When a (0 1 1)-oriented surface of mercury niobium oxide (Hg2Nb2O7) (Ima2) is calculated with r²SCAN (remark: perhaps lowered by a distortion), the surface energy γ is 0.86 J/m2.